Calculated properties

Task: estimate the TASK result for V_O + N near the interface of a-HfO2 on a-InGaZn4O7 (0.9 angstroms inside the InGaZn4O7 (amorphous) from interface 2) (remark: one site in one model; a metastable level in HSE06; includes a wider rearrangement of the stack; the same calculation in HSE06 missed its lab check).
Answer: trap energy ET − EV for the +3/+2 transition, with respect to the a-InGaZn4O7 valence band 1.12 eV and trap energy ET − EV for the +1/0 transition, with respect to the a-InGaZn4O7 valence band 1.00 eV

Q: What does HSE06 give for oxygen vacancy near the a-Al2O3/a-InGaZn4O7 interface (mixed Ga/In/Zn coordination (1/1/1), 3.8 Å inside a-InGaZn4O7 from interface 2) (remark: one site in one model; a metastable level; the glass itself may hold the carrier; the defect moves or rebonds away from this site; a nearby site is lower; a lower state of another sort isn't counted; not converged with the cell's size; a lower structure may be missing; this method missed its lab check)?
A: The trap energy ET − EV for the +2/+1 transition, with respect to the a-InGaZn4O7 valence band is 2.12 eV, the conduction band minimum of amorphous InGaZn4O7 minus the (+2/+1) charge transition level is 0.35 eV, the trap energy ET − EV for the +2/+1 transition, with respect to the a-Al2O3 valence band is 2.33 eV and the conduction band minimum of amorphous Al2O3 minus the (+2/+1) charge transition level is 3.11 eV.